rev-vdW-DF2 gives the reaction cyclo[CCHCHCHCH]* → CHCHCHCHC* on Ru(0001) (remark: not checked against measurements) a reaction energy relative to isolated adsorbed species, without coadsorbate interactions of -0.91 eV.

RPBE//rev-vdW-DF2 gives the elementary step CHNH$_2$* + * → CHNH* + H* on Mo(111) (remark: not checked against measurements) a reaction energy relative to isolated adsorbed species, without coadsorbate interactions of -0.40 eV.

r2SCAN+rVV10//rev-vdW-DF2 gives the reaction Ir(CH2CHCH2)(CO)3* + O* → Ir(CO)3* + CH2CH(CH2)O* on Ir(211) (remark: this method puts whole depositions too far uphill) a reaction energy relative to isolated adsorbed species, without coadsorbate interactions of -0.94 eV.

optB88-vdW//r2SCAN+rVV10 predicts that the reaction [C2H3O2]* + MoO2Cl2 → Cl* + [C2H3O2]MoO2Cl at a full inhibitor layer of acetic acid (bound by AcOH + OH* → C2H3O2* + H2O; 3.4 per nm²) on amorphous SiO$_2$ with 4.1×10¹⁴ OH/cm² (simulation cell cross-section 1.45 nm²) (remark: not checked against measurements; one patch of a glass that a learned potential made; the by-product is still bonded; the slab has a lower form) has a reaction energy from separated reactants to an intermediate with the byproduct still bound of 0.23 eV.